DFT results

a-InGaO (In:Ga = 3:1), In atom (with a share of the trapped electrons; neighbours O at 2.12, 2.14, 2.16 and 2.27 Å; nearest metal In at 2.86 Å; 4.28 Å from the defect) at interstitial H (charge -1; as a hydroxyl; nearest metals Ga at 2.4 Å, Ga at 2.5 Å, In at 2.7 Å, Ga at 2.8 Å and In at 3.0 Å)
functional: DFT (r2SCAN)
remark: not checked against measurements; a learned potential made the glass; it may ionize in a larger cell; metals trap two of the electrons, and in HSE06 such forms are almost never as stable as charge +1; includes a lasting rearrangement of the glass; without the cell's charged background, about 0.2 eV higher per unit of positive charge; with the core hole its sign may differ
initial-state In 1s binding-energy shift (relative to its element's mean in the defect-free film): 0.43 eV
initial-state In 1s binding-energy shift (relative to the same atom without the defect): 0.42 eV

amorphous-phase InGaZnO4, In atom (with a share of the trapped electrons; neighbours O at 2.14, 2.20, 2.30 and 2.36 Å; nearest metal In at 2.93 Å; 2.85 Å from the defect) at interstitial H (charge -1; as a hydroxyl; nearest metals Ga at 2.5 Å, In at 2.7 Å, In at 2.9 Å, In at 2.9 Å and Zn at 3.0 Å)
functional: DFT (r2SCAN)
remark: not checked against measurements; a learned potential made the glass; it may ionize in a larger cell; metals trap two of the electrons, and in HSE06 such forms are almost never as stable as charge +1; includes a lasting rearrangement of the glass; without the cell's charged background, about 0.2 eV higher per unit of positive charge; with the core hole its sign may differ
initial-state In 1s binding-energy shift (relative to its element's mean in the defect-free film): 0.26 eV
initial-state In 1s binding-energy shift (relative to the same atom without the defect): 0.16 eV

amorphous In-Ga-Zn oxide (In:Ga:Zn = 4:2:3), In atom (with a share of the trapped electrons; neighbours O at 2.11, 2.11 and 2.23 Å; nearest metal In at 2.80 Å; 2.76 Å from the defect) at interstitial H (charge -1; as a hydroxyl; nearest metals In at 2.6 Å, In at 2.7 Å, In at 2.8 Å, In at 2.8 Å and Zn at 3.1 Å)
functional: DFT (r2SCAN)
remark: not checked against measurements; a learned potential made the glass; it may ionize in a larger cell; metals trap two of the electrons, and in HSE06 such forms are almost never as stable as charge +1; includes a lasting rearrangement of the glass; without the cell's charged background, about 0.2 eV higher per unit of positive charge; with the core hole its sign may differ
initial-state In 1s binding-energy shift (relative to its element's mean in the defect-free film): 0.33 eV
initial-state In 1s binding-energy shift (relative to the same atom without the defect): -0.07 eV

a-InGaZnO (In:Ga:Zn = 1:3:2), In atom (bonded to 5 O; 3.85 Å from the defect) at interstitial H (charge +1; as a hydroxyl; nearest metals Ga at 2.5 Å, Ga at 2.6 Å, In at 2.9 Å, In at 3.3 Å and Zn at 3.5 Å)
functional: DFT (r2SCAN)
remark: not checked against measurements; a learned potential made the glass; without the cell's charged background, about 0.2 eV higher per unit of positive charge; with the core hole its sign may differ
initial-state In 1s binding-energy shift (relative to its element's mean in the defect-free film): 0.37 eV
initial-state In 1s binding-energy shift (relative to the same atom without the defect): 0.05 eV